{"compound": "Zr2NiSi", "space_group": "Amm2", "method": "r2SCAN", "width of the hyperbolic frequency range [eV]": 0.00, "mean imaginary dielectric constant ε₂ due to interband transitions at wavelengths of 800 to 2500 nm": 35}
{"compound": "Rb2CaCl3F", "space_group": "Immm", "method": "r2SCAN+rVV10", "rubidium 4p occupation number per atom": 6.0, "barycentre of the filled part of the Rb 4p band referenced to the valence band edge Ev [eV]": -8.35, "chlorine 3p occupation number per atom": 5.8, "barycentre of the filled part of the Cl 3p band referenced to the valence band edge Ev [eV]": -0.72, "fluorine 2p occupation number per atom": 5.8, "barycentre of the filled part of the F 2p band referenced to the valence band edge Ev [eV]": -1.88}